Calculated properties

isolated TiO2(001) slab of 6 cation layers cleaved from bulk anatase (I41/amd), (2×2) cell, 8 H2O(ads)/57 Å² on each side by LDA on r2SCAN+rVV10 geometries (remark: not checked against measurements; these methods wrongly put other TiO2 phases below rutile) → energy above the bulk rutile polymorph (P42/mnm) plus free H2O at 0 K -490.7 meV per cation, bulk energy difference ΔE (parent crystal minus P42/mnm rutile) -35.8 meV per cation